Computed values

We ran HSE06 on an O vacancy near the interface of monoclinic ZrO2 with its (001) face on amorphous SiO2 (6.2 Å from interface 2 in a-SiO2, coordinated by 2 Si) (remark: one site in one model; a metastable level; includes a wider rearrangement of the stack; not converged with the cell's size; this method missed its lab check) and found that its transition level above valence band of monoclinic ZrO2 (+2/+1) is 3.26 eV, its transition level below conduction band of monoclinic ZrO2 (+2/+1) is 1.94 eV, its transition level above valence band of amorphous SiO2 (+2/+1) is 3.87 eV and its transition level below conduction band of amorphous SiO2 (+2/+1) is 3.60 eV.